crystal, symmetry, theory, remark, surface energy σ [J m-2]
(1 1 2) CsTaN2 surface, I-42d, r2SCAN+rVV10, may be polar, 1.77